First-principles data

With rev-vdW-DF2, we obtain for the dissociation step cyclo[C(CH2CH3)(SiCl)CHCHCHCH]_ads → CpEt_ads + SiCl_ads on the CoSi2(111) slab terminated by Si a breaking C-Si bond distance at the TS of 2.54 Å, a magnitude of the imaginary vibrational wavenumber at the saddle point, slab kept rigid of 189 cm^-1, a total net Bader charge of the adsorbed species in the TS geometry of -0.28 e and a ZPE correction to the forward barrier of -0.03 eV.

Calculations on antipolar Pbca-Hf0.5Zr0.5O2 with 6.25% of the host cations replaced by titanium (polar-phase (111) in-plane lattice, ε_∥ = +3%, this phase in its lowest-energy epitaxial orientation, single quasirandom Hf15Zr15Ti2O64 supercell) with DFT-LDA (remark: not checked against measurements) yield a film energy relative to the polar orthorhombic phase (Pca2_1) film of 10.0 meV per formula unit.

Calculations on the etch step (*O)Si(OH)3 + H3PO4(g) → *OH + Si(OH)3(OPO(OH)2)(g) (H3PO4 breaking the last Si-O back bond; once the site has reacted with 2 H2O) on α-cristobalite SiO2(101) with 4.9 single silanols per nm² (1.63 nm² cell) with transition-state theory on HSE06-D3(BJ)//r2SCAN+rVV10 with a ωB97M-V cluster correction (remark: r2SCAN+rVV10 missed its lab check on barriers) yield a log10(r/s⁻¹) for barrier crossing per vacant site from the gas at 1 Torr and 250 °C of -6.9, a log10(r/s⁻¹) for barrier crossing per vacant site from the gas at 1 Torr and 600 °C of -4.5, a log10(k/s⁻¹) for barrier crossing from the adsorbed state at 25 °C of -20.2, a log10(k/s⁻¹) for barrier crossing from the adsorbed state at 250 °C of -6.3 and a log10(k/s⁻¹) for barrier crossing from the adsorbed state at 600 °C of 1.0.

Calculations on Mg at an interstitial site in diamond (C) (N_defect = 1e20 cm^-3, charge state +2, free-carrier scattering omitted) with r2SCAN + T-matrix and Boltzmann transport (remark: this method missed its lab check on dopants that give free carriers) yield a lattice thermal conductivity κ_L at room temperature for a boundary mean free path of 20 nm of 53.9 W/mK, a lattice thermal conductivity κ_L at room temperature for a boundary mean free path of 100 nm of 122 W/mK and a lattice thermal conductivity κ_L at room temperature for a boundary mean free path of 1000 nm of 229 W/mK.

Calculations on the conversion of adsorbed RuF5 and adsorbed AlH3 into adsorbed AlH3F and adsorbed RuF4 on Al-terminated RuAl(100) with harmonic transition-state theory on rev-vdW-DF2 (remark: this method missed its lab check on barriers) yield a log10 of the forward rate constant in s⁻¹ at 200 °C, per site at unit coverages of 5.1, a log10 of the forward rate constant in s⁻¹ at 300 °C, per site at unit coverages of 6.6, a log10 of the forward rate constant in s⁻¹ at 400 °C, per site at unit coverages of 7.6 and a log10(k_rev/s⁻¹) at 300 °C, per site at unit coverages of -13.5.

With B2GP-PLYP-D3(BJ)//ωB97X-D3(BJ), we obtain for the gas-phase ion-pair formation e⁻ + MoCpH(CO)2 → MoCpH(CO)⁻ + CO⁺ + e⁻ (remark: not checked against measurements; a ground state's spin is unsure) an E_th (thermochemical, 0 K) of 14.83 eV.

With PBEsol + non-self-consistent spin-orbit coupling on rescaled r2SCAN geometries, we obtain for a free-standing 1.26 nm diameter [100] nanowire of Mo [Im-3m] (25 atoms per repeat, 300 K, current along the wire) (remark: not checked against measurements) a ballistic-limit conductance (chemical potential shift Δμ = -0.2 eV) of 20.8 G₀, a ballistic-limit conductance (chemical potential shift Δμ = -0.1 eV) of 21.5 G₀, a ballistic-limit conductance (chemical potential shift Δμ = +0.1 eV) of 18.6 G₀ and a ballistic-limit conductance (chemical potential shift Δμ = +0.2 eV) of 17.4 G₀.

Calculations on the reaction CH3CO* + O* → CH2CO* + OH* on Ru(0001) with harmonic transition-state theory on optB88-vdW//rev-vdW-DF2 (remark: the same calculation in rev-vdW-DF2 missed its lab check on barriers; the barrier may be too low, as DFT didn't follow the whole path) yield a log10 of the forward rate constant in s⁻¹ at 200 °C, per site at unit coverages of -2.2, a log10 of the forward rate constant in s⁻¹ at 300 °C, per site at unit coverages of 0.2, a log10 of the forward rate constant in s⁻¹ at 400 °C, per site at unit coverages of 2.0 and a log10(k_rev/s⁻¹) at 300 °C, per site at unit coverages of 5.9.